{"formula": "film of SrTiO3(100) [Pm-3m] on Bi2Al4O9(010) [Pbam], lattice match 4", "xc": "r2SCAN+rVV10", "work of separation [J/m²]": 0.719, "shortest distance across [Å]": 1.84, "interface dipole [eV]": 0.578}
{"formula": "film of La2O3(0001) [P-3m1] on Ca2SnO4(010) [Pbam]", "xc": "r2SCAN+rVV10", "work of separation [J/m²]": 1.56, "shortest distance across [Å]": 2.05, "interface dipole [eV]": -1.00}
{"formula": "HfS2 on phosphorene", "xc": "r2SCAN+rVV10 with HSE06 band edges", "electron barrier from the lower sheet into the upper [eV]": -0.948}
{"formula": "junction between AgNbO3 and CaSn0.5Ge0.5O3 on CaSn0.5Ge0.5O3(001)", "xc": "a dielectric-dependent hybrid+SOC", "remark": "this method failed a lab check: barrier for electrons", "electron barrier from the first layer into the second [eV]": 1.30}
{"formula": "ThO2(111) (fluorite structure) covered by Ti(0001)", "xc": "r2SCAN+rVV10", "remark": "this method failed a lab check: a work of adhesion's change between two substrates", "work of separation [J/m²]": 2.02, "work of adhesion (at most twice the metal's surface energy) [J/m²]": 2.02, "contact angle [degrees]": 99.3}
{"formula": "Cu on ZnTe(110)", "xc": "r2SCAN with HSE06 band edges", "remark": "this method failed a lab check: a barrier's change between two contacts on one III–V crystal; this method failed a lab check: a barrier's change between two nitrides or other such compounds on Si or Ge", "electron barrier [eV]": 1.06, "hole barrier [eV]": 0.902}
{"formula": "film of IrO2(110) [P4_2/mnm] on Pt(100) [Fm-3m]", "xc": "r2SCAN+rVV10", "work of separation [J/m²]": 2.40, "shortest distance across [Å]": 1.99, "contact potential [eV]": 0.186}
{"formula": "junction between Ge and Si0.71875Ge0.28125 on Si0.75Ge0.25(001)", "xc": "HSE06+SOC", "electron barrier from the first layer into the second [eV]": -0.322, "hole barrier from the first layer into the second [eV]": 0.755, "calculated first layer's gap [eV]": 0.583, "calculated second layer's gap [eV]": 1.02}
{"formula": "KF(100) [Fm-3m]/Y3TaO7(010) [C222_1] heterojunction", "xc": "r2SCAN+rVV10 with HSE06 band edges", "valence offset (film less substrate) [eV]": -2.89, "conduction offset (film less substrate) [eV]": 0.444}
{"formula": "film of La2O2S(0001) [P-3m1] on Sc2O2S(0001) [P6_3/mmc], lattice match 2", "xc": "r2SCAN+rVV10", "work of separation [J/m²]": 0.860, "shortest distance across [Å]": 1.98, "interface dipole [eV]": -1.04}
{"formula": "TiO2(100) [P4_2/mnm]/AlNbO4(20-1) [C2/m] heterojunction", "xc": "r2SCAN+rVV10 with HSE06 band edges", "valence offset (film less substrate) [eV]": -0.902, "conduction offset (film less substrate) [eV]": -2.64}
{"formula": "film of Ag(110) [Fm-3m] on Pt5Se4(001) [P2_1/c]", "xc": "r2SCAN+rVV10", "work of separation [J/m²]": 1.46, "shortest distance across [Å]": 2.60, "contact potential [eV]": -1.19}
{"formula": "film of KBr(100) [Fm-3m] on SiC2N4(100) [Pn-3m]", "xc": "r2SCAN+rVV10", "work of separation [J/m²]": 0.593, "shortest distance across [Å]": 2.34, "interface dipole [eV]": -2.49}
{"formula": "film of CaI2(0001) [P-3m1] on InSe(0001) [R3m], lattice match 2", "xc": "r2SCAN+rVV10", "work of separation [J/m²]": 0.159, "shortest distance across [Å]": 3.76, "interface dipole [eV]": -0.151}
{"formula": "tetragonal erbium cobalt boride ErCo2B2 (103) surface", "sg": "I4/mmm", "case": "spin polarisation off", "xc": "r²SCAN", "surface energy [J/m2]": 2.28}
{"formula": "P-6m2 LiPd(10-11) on Pmc21 AlGaN2(010) [wurtzite (10-10)]", "xc": "r2SCAN+rVV10 with HSE06 band edges", "remark": "this method failed a lab check: a barrier's change between two metals on one substrate", "electron barrier [eV]": 2.15, "hole barrier [eV]": 2.24}